Formula  Space group  System  Method  Workfunction [eV]
Ru3Co  P6_3/mmc  (0001) facet, 6.2 Å thick  DFT (r2SCAN)  5.10
TiTaMo2  Cmcm  (001) surface, 9.0 Å film  r2SCAN+SOC  4.64